Calculated properties

Calculations on monoclinic NiP2 (+1.6% biaxial strain parallel to (100)) with WC (remark: doubtful: the gap is so narrow that the bands may be inverted) yield a mean electron effective mass of 0.10 electron masses. With PBE, we obtain for Li8HfO6 (R-3) (+3.6% biaxial strain parallel to (0001)) a mean electron effective mass of 0.66 electron masses. Calculations on Li2S (Pnma) with mBJ yield a mean electron effective mass of 0.90 electron masses. With PBEsol, we obtain for Ba2LaAg5S6 (C2/m) (+1.2% biaxial strain parallel to (001)) a mean electron effective mass of 0.55 electron masses. With PBEsol, we obtain for B2PN (P-4m2) (remark: doubtful: the gap is so narrow that the bands may be inverted) a mean electron effective mass of 0.23 electron masses. With PBEsol, we obtain for Pb3S2Se (I4/mmm) (+1.6% biaxial strain in the (001) plane) a mean electron effective mass of 0.15 electron masses. Calculations on Sr3SnZr2O9 (Cmmm) (at 12 GPa) with optB88-vdW yield a mean electron effective mass of 0.84 electron masses. With WC, we obtain for Ba2ZnS3 (Pnma) (-0.5% biaxial strain in the (001) plane) a mean electron effective mass of 0.53 electron masses. Calculations on GeSi9 (R3m) (+1.5% biaxial strain parallel to (0001)) with GFN1-xTB (tight binding) yield a mean electron effective mass of 0.37 electron masses. With r2SCAN+D3(BJ), we obtain for LiSbS2 (R-3m) (remark: doubtful) a mean electron effective mass of 0.30 electron masses. With r2SCAN, we obtain for PbCd2SeTe2 (Imm2) a mean electron effective mass of 0.35 electron masses. Calculations on Li2Ta4O11 (R-3c) with r2SCAN yield a mean electron effective mass of 1.25 electron masses. With PBE+U, we obtain for gamma-CuI a mean electron effective mass of 0.19 electron masses. When it is measured, the electron mass is 0.33 m_e (weighted average over directions). With PBEsol, we obtain for Ba2PbZr3O9 (P4/mmm) (remark: doubtful) a mean electron effective mass of 0.58 electron masses. Calculations on CdAl2Se2Te2 (C2) with PBEsol yield a mean electron effective mass of 0.19 electron masses. Calculations on Al2BiAs (P-4m2) with r2SCAN yield a mean electron effective mass of 0.07 electron masses. Calculations on LuInO3 (R-3c) with SCAN yield a mean electron effective mass of 0.29 electron masses. Calculations on Mo4S3Se4Te (Cm) (-1.6% axial strain in the [010] direction) with r2SCAN+D3(BJ) (remark: doubtful) yield a mean electron effective mass of 0.62 electron masses. With PBEsol, we obtain for YNbO4 (P21/c) (remark: doubtful) a mean electron effective mass of 0.66 electron masses. With r2SCAN+D3(BJ), we obtain for Sn2Pt2S7Se (Cm) (+3% axial strain in the [100] direction) a mean electron effective mass of 0.58 electron masses. Calculations on GaScO3 (R3m) with PBEsol yield a mean electron effective mass of 0.28 electron masses. With rev-vdW-DF2, we obtain for PbSeO3 (P21/m) (+0.5% uniaxial strain along [100]) a mean electron effective mass of 0.49 electron masses. Calculations on AsNbO4 (Pna21) (+2.4% uniaxial strain along [001]) with PBEsol (remark: doubtful) yield a mean electron effective mass of 2.44 electron masses. Calculations on ZnCdSeTe (Pmm2) (+1% axial strain in the [010] direction) with GLLB-SC yield a mean electron effective mass of 0.10 electron masses.